Compound, Space group, Method, Electron effective mass [m_0]
YSc2In2N5, Cmcm, r2SCAN, 0.32